Computed values

Calculations on H₂O₂(ads) on surface-fluorinated α-phase Al₂O₃(0001) with 15.3 bridging F per 100 Å² (intact molecule, surface coverage 0.73 nm^-2) with r2SCAN+rVV10 yield an E_def(surface) of 0.01 eV, an adsorbate deformation energy of 0.00 eV, an interaction energy of the strained adsorbate and surface in the distortion/interaction analysis of -0.24 eV, a dispersion component of the adsorption energy from the nonlocal correlation functional of -0.11 eV, an adsorption-induced change in zero-point energy of 0.03 eV and an ω_max of the adsorbate (harmonic) of 3744 cm^-1. With r2SCAN+rVV10, we obtain for C5Me5H adsorbed on α-cristobalite SiO2(101) with 4.9 single silanols per nm² (intact molecule, surface coverage 0.61 nm^-2) an E_def(surface) of 0.10 eV, an adsorbate deformation energy of 0.01 eV, an interaction energy of the strained adsorbate and surface in the distortion/interaction analysis of -0.97 eV and a dispersion component of the adsorption energy from the nonlocal correlation functional of -0.44 eV. With r2SCAN+rVV10, we obtain for adsorbed N on the (2×1)-reconstructed Si(100) surface with each dimer atom capped by one H (at an adsorbate coverage of 0.85 per square nanometre) (remark: the gap nearly closes, so it's sensitive to the cell and method; a bond of the surface opens) an E_def(surface) of 1.24 eV, an interaction energy of the strained adsorbate and surface in the distortion/interaction analysis of -5.80 eV, a dispersion component of the adsorption energy from the nonlocal correlation functional of -0.07 eV, an adsorption-induced change in zero-point energy of 0.09 eV and an ω_max of the adsorbate (harmonic) of 1095 cm^-1. Calculations on MoF₆ on chlorinated m-HfO₂(1̄11) with 2.3 on-top and 6.9 bridge-bonded Cl per nm² (intact molecule, surface coverage 0.76 nm^-2) with r2SCAN+rVV10 yield an E_def(surface) of 0.00 eV, an adsorbate deformation energy of 0.00 eV, an interaction energy of the strained adsorbate and surface in the distortion/interaction analysis of -0.33 eV and a dispersion component of the adsorption energy from the nonlocal correlation functional of -0.24 eV. Calculations on SiH3(NMe2) adsorbed on Si0.5Ge0.5(100)-(2×1), with one Cl on each dimer atom (intact molecule, surface coverage 0.82 nm^-2) with r2SCAN+rVV10 (remark: one random arrangement of the alloy) yield an E_def(surface) of 0.00 eV, an adsorbate deformation energy of 0.00 eV, an interaction energy of the strained adsorbate and surface in the distortion/interaction analysis of -0.33 eV and a dispersion component of the adsorption energy from the nonlocal correlation functional of -0.21 eV. With r2SCAN+rVV10, we obtain for Mg(EtCp)2 adsorbed on bare Cu(111) (coverage 0.67 per nm², intact) (remark: at best metastable, as a reacted form is lower in r2SCAN+rVV10) an E_def(surface) of 0.04 eV, an adsorbate deformation energy of 0.16 eV, an interaction energy of the strained adsorbate and surface in the distortion/interaction analysis of -1.43 eV and a dispersion component of the adsorption energy from the nonlocal correlation functional of -0.77 eV. With r2SCAN+rVV10, we obtain for CO2 adsorbed on β-Si3N4(0001) with 6.0 F and 6.0 NH per nm² (coverage 0.67 per nm², intact) an E_def(surface) of 0.01 eV, an adsorbate deformation energy of 0.00 eV, an interaction energy of the strained adsorbate and surface in the distortion/interaction analysis of -0.28 eV, a dispersion component of the adsorption energy from the nonlocal correlation functional of -0.13 eV, an adsorption-induced change in zero-point energy of 0.02 eV and an ω_max of the adsorbate (harmonic) of 2409 cm^-1. With r2SCAN+rVV10, we obtain for Sn(NMe2)4 adsorbed on bare CoSi2(111), ending in a Si-Co-Si trilayer (intact molecule, surface coverage 0.91 nm^-2) (remark: partly dissociated, with a bond stretched by over 18%; at best metastable, as a reacted form is lower in r2SCAN+rVV10) an E_def(surface) of 0.80 eV, an adsorbate deformation energy of 3.91 eV, an interaction energy of the strained adsorbate and surface in the distortion/interaction analysis of -8.89 eV and a dispersion component of the adsorption energy from the nonlocal correlation functional of -1.20 eV.